Computed values

r2SCAN meta-GGA predicts that Sc₃ZrRu₄ (C2/m) has a D(E) averaged from about 0.4 eV below to about 0.4 eV above EF of 0.677 states/eV per atom.
MACE-MPA-0 (machine-learned potential) predicts that HfZr₃Co₄Fe₄In₄ (P4̄3m) (remark: without LO-TO splitting) has an ω_max(Γ) of 211 cm-1.
PBEsol+SOC predicts that Mo₂TiS₆ (P3̄1m) has a D(E) averaged from about 0.2 eV below to about 0.2 eV above EF of 0.500 states/eV per atom.
HSE06 hybrid DFT gives GaB₃N₃P (Amm2) a D(E) averaged from about 0.2 eV below to about 0.2 eV above EF of 0.214 states/eV per atom.
r2SCAN meta-GGA gives Li₂AgAsSeS₃ (Cm) (+2.4% biaxial strain in the (100) plane, other dimensions held) a theoretical lowest direct band-gap energy E_dir of 1.872 eV.
r2SCAN meta-GGA predicts that Al₆GaP₄As₃ (R3m) (-1.6% biaxial strain in the (0001) plane) has an effective mass of electrons of 0.33 m₀.
r2SCAN+D4 gives C6Br6 (P21/c) a theoretical lowest direct band-gap energy E_dir of 2.865 eV.
r2SCAN meta-GGA predicts that Na₂PdNiH₆ (P3̄m1) has a formation energy of -0.21 eV per atom.